compound, case, theory, result
the reactant complex of the gas-phase oxidative addition Ru(cymene) + NH3 → RuH(cymene)(NH2), triplet; cymene: p-cymene, ωB97X-D3(BJ), total Hirshfeld charge on the first reactant's atoms -0.18 e; net spin population on the first reactant's atoms 1.93
reactant complex of the gas-phase oxidative addition Ru(cymene) + SiH2Cl2 → Ru(SiH2Cl)(cymene)Cl, triplet; cymene: p-cymene, ωB97X-V, total Hirshfeld charge on the first reactant's atoms 0.04 e; net spin population on the first reactant's atoms 2.00
the reactant complex of the gas-phase ligand exchange RhCl3 + AlI3 → RhCl2I + AlClI2, singlet, ωB97X-D3(BJ), total Hirshfeld charge on the first reactant's atoms 0.28 e